Calculated properties

With B3LYP-D4/C-PCM with 12 explicit outer waters, we obtain for aqueous-phase [Au(NH₂OH)(H₂O)]+ (linear, singlet, ligand bound by 1 amine N, protonated at O on N; ligand, in any protonation state: hydroxylamine) a ⟨r(Au–N_amine)⟩ of 2.037 Å, a mean Au–O(water) bond distance of 2.071 Å, a H-bond count with outer waters (solute as donor) of 5 and a number of hydrogen bonds accepted from outer-sphere water molecules of 1.